DFT results

1. ZrTaNbN3 [No. 44]: PET-OMAD-S (machine-learned potential) lowest optical phonon frequency at Γ (imaginary shown as negative) -107.8 1/cm
2. KSr2AsBr2 [No. 187]: PET-MAD-S 1.6 (machine-learned potential) lowest optical phonon frequency at Γ (imaginary shown as negative) 51.86 1/cm
3. Al3As2Sb [No. 156]: RPBE lowest optical phonon frequency at Γ (imaginary shown as negative) 56.66 1/cm
4. In4Ga4P5As3 [No. 1]: PET-MAD-S 1.6 (machine-learned potential) lowest optical phonon frequency at Γ (imaginary shown as negative) 54.65 1/cm
5. SnGe [No. 186], under uniaxial strain of -0.8% in the [11-20] direction: GFN1-xTB (tight binding) lowest optical phonon frequency at Γ (imaginary shown as negative) 27.08 1/cm
6. Ba2LaSbO6 [No. 148], -2% biaxial strain parallel to (0001): GGA-PBE lowest optical phonon frequency at Γ (imaginary shown as negative) -47.99 1/cm
7. TiSiC2 [P63mc]: PET-OMAD-S (machine-learned potential) lowest optical phonon frequency at Γ (imaginary shown as negative) 100.1 1/cm
8. rutile GeO2 [P42/mnm], +1.6% uniaxial strain along [100], other dimensions held: SevenNet-l3i5 (machine-learned potential) lowest optical phonon frequency at Γ (imaginary shown as negative) 162.6 1/cm
9. RuPt2Ni3Si6 [No. 99]: SevenNet-l3i5 (machine-learned potential) (remark: doubtful: it relaxed to a cell whose proportions differ from the given one's by over 8%) lowest optical phonon frequency at Γ (imaginary shown as negative) 36.35 1/cm
10. Sc3Tl [No. 221]: r²SCAN lowest optical phonon frequency at Γ (imaginary shown as negative) 116.9 1/cm
11. ScBiSe2Te, atomically thin sheet: SevenNet-0 (machine-learned potential) lowest optical phonon frequency at Γ (imaginary shown as negative) 30.93 1/cm
12. TiV2 [No. 227]: DFT-LDA lowest optical phonon frequency at Γ (imaginary shown as negative) -108.8 1/cm